Computed values

[DFT (LDA)] Ag, (0001) slab, ~14 Å thick, outermost Ag replaced by Rh (remark: doubtful): total magnetic moment per atom = 0.19 Bohr magnetons per atom
[PET-OMat-S (machine-learned potential)] Cl2 K1 Na1 in R-3m: volume per atom = 27.5 Å^3/atom
[DFT-PBE] In1 N1 in F-43m (remark: doubtful): polycrystalline longitudinal sound velocity = 5.279 km/s, v_t (polycrystal) = 2.694 km/s, θ_D from elastic constants = 355.8 K; vs expt.: In1 N1 (wurtzite, P63mc): Debye temperature = 660 K (calorimetric, calorimetry)
[SevenNet-0 (machine-learned potential)] HfZrGe2O8 in P422, neutral Ge vacancy, 24-atom cell, from the pure elements: defect formation enthalpy ΔH_f = 10.60 eV
[rev-vdW-DF2] Mo1 Nb1 Te4 in P-6m2, neutral niobium vacancy defect, 24-atom supercell: DOS near E_F (about ±0.4 eV) = 0.352 states/eV per atom
[DFT-PBEsol] Ge2 Hf3(100) slab in P4/mbm, thickness t = 3.5 Å: DOS near E_F (about ±0.2 eV) = 1.412 states/eV per atom
[DFT (LDA)] SnGePI in Pmn21, sheet, 2 layers (remark: doubtful: the k-points may have missed a band edge, or a crossing of bands): ionization potential = 5.45 eV
[DFT-PBEsol] CrMnTe2 in R3m, (11-20) surface, 6.6 Å film: workfunction = 4.76 eV
[DFT (LDA)] Ge3N4 in P31c: unit-cell edge length a = 8.165 Å, unit-cell parameter c = 5.903 Å, mass per unit volume = 5.339 g/cm³, mean NN distance = 1.821 Å, average distance from Ge to its 4 nearest neighbors = 1.828 Å; vs expt.: a = 8.202, c = 5.941 Å (α), density = 5.25 g/cm³ (α)
[DFT-r2SCAN] In2 N6 Sc3 Y1 in Pmmm (remark: doubtful: it includes the strain energy of another functional's geometry): E_form = -1.36 eV/atom
[r2SCAN+rVV10] 6H-PbI2 in P3m1: calculated largest gap near E_F = 2.588 eV, calculated HOMO-LUMO gap = 2.588 eV; vs expt.: PbI2 (phase not stated): band gap = 2.5 eV (bulk)
[RPBE+D3] C5 Pb1 Si4 in I-4: calculated largest gap near E_F = 1.966 eV, calculated HOMO-LUMO gap = 1.966 eV